formula & symmetry & system & method & remark & energy cost of the most favourable interchange of two atoms of different species [eV] \\
\hline
chalcopyrite MgP2Sn & - & - & r²SCAN & - & 0.94 \\
Zr3Te2 & I4/mmm & - & r2SCAN+rVV10 & - & 2.97 \\
Fe2Mo3O12 & Pbcn & - & r2SCAN+U & - & 3.25 \\
AgSe3Y4 & Cmmm, no. 65 & - & r2SCAN+rVV10 & another defect is cheaper & 5.40 \\
GaSc2Te & Cmcm, no. 63 & - & r2SCAN+rVV10 & - & 1.24 \\
orthorhombic La2O5Ti & - & - & r²SCAN & - & 3.15 \\
CuMg3Sc4 & Im-3m, no. 229 & elements: metals & r²SCAN & - & -0.67 \\
NiPt4 & I4/m, no. 87 & - & r²SCAN & - & -0.16 \\
TaSb & P213 & - & r²SCAN & - & 2.05 \\
BiPdS & P213, no. 198 & - & r2SCAN+rVV10 & another defect is cheaper & 3.32 \\
AgAs2In3Te2 & P-4m2, no. 115 & - & r²SCAN & - & 0.69 \\
Co2Fe8Ga & C2/m, no. 12 & - & r²SCAN & - & -0.35 \\
FePt2 & I41/amd, no. 141 & elements: metals & r²SCAN & - & 0.38 \\
Sc2Co3Be & R-3m & - & r²SCAN & - & 0.25 \\
NaLaSn & P63/mmc & - & r²SCAN & - & 1.38 \\
Ga9NSb8 & P1, no. 1 & - & r²SCAN & - & 0.99 \\